Computed values

compound, space group, system, theory, remark, result, observed
Tl2Te3, C2/c, "(010) surface, 6.5 Å film", GGA-PBEsol, -, conduction band minimum below the vacuum level 3.94 eV, -
Sr2PtSn6, P-3m1, "(10-10) surface, 11.6 Å film", DFT-LDA, doubtful, electronic density of states near the Fermi level (within about 0.2 eV) 0.417 states/eV per atom, -
La2YIn3Se5S, "P1, No. 1", -, HSE, -, mean Se–neighbor distance (6 nearest neighbors) 3.141 angstrom, -
Ca4Ag2Ga, "R-3m, No. 166", "(10-11) surface, 13.1 Å thick film", r²SCAN, -, WF 2.67 eV, -
ordered Mg0.5Hg0.25Zn0.25S, "P3m1, No. 156", "(11-20) surface, 4.0 Å thick film", HSE, -, conduction band minimum below the vacuum level 3.31 eV, -
Y5Rh2Pt, "Fmmm, No. 69", -, OFR2, -, electronic density of states near the Fermi level (within about 0.4 eV) 0.827 states/eV per atom, -
Fe12B5Si, "Immm, No. 71", "neutral B-on-Fe antisite (14-fold site), vs. pure elements, 36 atoms/cell", r²SCAN, "doubtful: the cells may differ in a second way, such as a distortion that only some of them made, so their differences needn't come from the stated change", E_f 2.35 eV, -
V3Pd6CuAg2, "Cmmm, No. 65", -, LDA (VWN), -, electronic density of states near the Fermi level (within about 0.4 eV) 0.883 states/eV per atom, -
ordered SrRhGe0.5Si0.5, "P4mm, No. 99", "neutral Sr vacancy (next to 4 Rh and 4 Si), vs. pure elements, 24 atoms/cell", GGA-PBEsol, -, E_f 2.56 eV, -
zinc perrhenate (ZnRe2O8), "P-3m1, No. 164", "nanosheet, layer count 1", SevenNet-l3i5+D3(BJ) (machine-learned potential), -, energy of cleavage 0.41 J/m^2, -
ordered Sn0.25Ge0.5Si0.25Se2, "P2, No. 3", "Cl dopant on a Se site (next to 1 Si and 1 Sn), 1/16 substitution", GW (G0W0@r2SCAN), -, theoretical largest eigenvalue gap in the neighborhood of the Fermi level 1.101 eV; theoretical E_LUMO − E_HOMO 1.101 eV, -
Zr5C4N, "Immm, No. 71", -, GGA-PBEsol, without LO-TO splitting, highest phonon wavenumber at q = 0 (without LO–TO splitting) 615 cm-1, -
tantalum(III) nitride (TaN), "P63/mmc, No. 194", -, HSE, -, theoretical energy gap 0.00 eV, "TaN (ε, hexagonal B35): band gap 0 eV (a metal, no gap)"
karelianite (divanadium trioxide), -, "Sb dopant on a vanadium site, 1/16 substitution", r²SCAN, -, electronic density of states near the Fermi level (within about 0.4 eV) 0.431 states/eV per atom; spin polarization ratio near the Fermi energy 99.59 %; total spin moment m_s of the cell 30 Bohr magnetons; max. atomic spin moment m_s 1.721 Bohr magnetons, -
Ga2Al3P5, I-4m2, "Ge substituting for P (site 1 of 3), 1 in 25", MS-B86bl, doubtful, total spin moment m_s of the cell 0.258 Bohr magnetons; max. atomic spin moment m_s 0.048 Bohr magnetons, -
HfZrCuSi4, "Cmcm, No. 63", "(0 0 1) surface, 3.7 Å thick film", HISS, doubtful: it includes the strain energy of another functional's geometry, surface energy γ 1.67 J/m^2, -
VNi3, "P63/mmc, No. 194", -, MEAM (force field), without LO-TO splitting, highest phonon wavenumber at q = 0 (without LO–TO splitting) 417 cm-1, -
Sr2Au2Bi, P4/mbm, -, r²SCAN, -, electronic density of states near the Fermi level (within about 0.4 eV) 0.500 states/eV per atom, -
Ba2Al, "C2/m, No. 12", "(0 1 0) surface, 6.8 Å thick film", r²SCAN, -, WF 2.25 eV, -
Sc2TaNbO8, Cm, -, r²SCAN, -, mean Sc–neighbor distance (6 nearest neighbors) 2.117 angstrom, -
Cs2Se, Fdd2, "(010) surface, 4.8 Å film", r²SCAN, -, conduction band minimum below the vacuum level 0.72 eV, -
Mg2PbMnO6, "R3, No. 146", -, DFT-LDA, -, max. atomic spin moment m_s 2.900 Bohr magnetons, -
ordered PbTe0.1S0.1Se0.8, "P-1, No. 2", -, PET-OMAD-S (machine-learned potential), -, VRH shear modulus G 21.48 GPa; Hill-averaged Young's modulus 55.95 GPa; maximum zone-centre vibrational frequency of the computational cell 157.5 cm-1; alloy formation enthalpy from the C2/m parent compounds Pb5SSe4 and Pb5TeSe4 2.968 meV per atom; ν (Hill average) 0.303; polycrystalline P-wave velocity 3.023 km/s, -
Fe5O8, "C2/m, No. 12", "(1 1 0) surface, 14.3 Å thick film", r²SCAN, -, WF 5.69 eV, -
Ta3Nb3As2P4, "Imm2, No. 44", "neutral Nb-on-Ta antisite (next to 6 P), 48-site supercell", r²SCAN, -, mean outward relaxation of the nearest neighbours around the defect 0.004 angstrom; largest atomic shift in the host crystal 0.006 angstrom, -
ordered Sn0.4Ge0.6S0.2Te0.5Se0.3, "Pm, No. 6", -, optB86b-vdW, -, cell volume per atom 26.7 A^3/atom, -
Sr2Bi2O2Te3, "C2/m, No. 12", "(0 1 0) surface, 8.5 Å thick film", vdW-DF2, -, conduction band minimum below the vacuum level 3.74 eV, -
SrAg5In, "I-4m2, No. 119", "(1 0 0) surface, 10.8 Å thick film", SevenNet-0 (machine-learned potential), -, surface energy γ 0.66 J/m^2, -
CaTlI3, "P21/m, No. 11", "nanosheet, layer count 4", HISS+SOC, -, ionization potential 6.52 eV, -
NaLiNiO2, "P3m1, No. 156", -, GGA-PBEsol, -, net spin moment 0.40 μ_B/atom, -
ordered Hf0.5Zr2.5CP, "Amm2, No. 38", -, r²SCAN, -, formation energy -1.20 eV atom⁻¹, -
CoNiCu2, "P3m1, No. 156", -, r²SCAN, -, B_0 186 GPa, -